First-principles data

[harmonic transition-state theory on r2SCAN+rVV10//rev-vdW-DF2] AlH(CH3)2* dissociation to AlH(CH3)* and CH3* on Al–Ir-terminated IrAl(110) with an adlayer of 3.9 Al atoms nm⁻², 1.02 nm² cell (remark: the same calculation in rev-vdW-DF2 missed its lab check on clean surfaces' barriers; the saddle is mainly another motion than the bond's breaking): log10 of the reaction probability per incident gas molecule at 300 °C = 0.0
[optB86b-vdW on r2SCAN geometries] cubic RuSi (space group Pm-3m), Zn diffusion via vacancies, on Si's site, paired with a vacancy of Si (remark: the same calculation in r2SCAN missed its lab check; may not be converged with the cell's size): extrinsic diffusion activation energy (fixed vacancy concentration) = 1.99 eV
[r2SCAN on r2SCAN+rVV10 geometries] amorphous Al2O3 surface at a coverage of 7.2 OH per nm², surface O atom (bonded to H and 2 Al; donating an H bond to O; 2.5 Å below the adsorbate-free surface's top heavy atom) beside intact adsorbed W(CO)6, coverage 0.90 per nm² (remark: one small patch, and a learned potential made the glass; the surface is metastable, as it has a lower form; a bond of the surface opens): Bader effective charge of oxygen in the ground state = -1.57 e, Bader charge of O with the core hole (hole charge included) = -0.90 e
[r2SCAN] w-AlN, O–Hf complex (ON–HfAl), charge -2 (remark: such values missed their lab check): mean initial-state N 1s binding energy shift of 2 atoms at 3.7 Å from the defect centre, relative to the pristine crystal = -1.10 eV, ΔEB(N 1s) w.r.t. perfect bulk (initial-state approx., 1 atom, 3.8 Å from defect center) = -0.89 eV
[RPBE//rev-vdW-DF2] H-elimination step cyclo[C(CH3)CH2CH2CH2CH]* → cyclo[C(CH3)CH2CH2CHCH]* + H* on an Ir(100) slab: barrier height from the adsorbed reactant to the transition state = 0.48 eV, transition-state energy relative to the gas-phase reactant = 0.27 eV
[r2SCAN] In-Ga-Zn oxide (amorphous, 2:1:3 metal atomic ratio), O atom (bonded to 1 In and 2 Zn; 3.28 Å from the defect) at an O vacancy (charge 0; the missing O was bonded to 1 Ga and 3 Zn; nearest metals Ga at 1.6 Å, Zn at 1.7 Å, Zn at 1.9 Å, Zn at 2.4 Å and Zn at 3.4 Å) (remark: not checked against measurements; a learned potential made the glass; with the core hole its sign may differ): ΔEB(O 1s, initial state) with respect to the pristine-film O average = -0.08 eV, defect-induced initial-state shift in the O 1s binding energy of the same atom = 0.12 eV
[r2SCAN+rVV10 with HSE06 band edges] tetragonal ordered Mg0.5Zn0.5Se (space group P-4m2), interstitial F (F_i), an ordered alloy (remark: a lower state may be missing): most positive stable charge = 1 e, lowest value of q among the stable charge states = -1 e
[r2SCAN+rVV10] H/InN(000-1), reaction SiH2(g) + H* → SiH3* (insertion in a surface bond) at a surface N atom, H on three top atoms in four, 1.30 nm² cell: interatomic distance of the newly created Si-N bond in the reaction product = 1.74 Å, interatomic distance of the newly created Si-H bond in the reaction product = 1.49 Å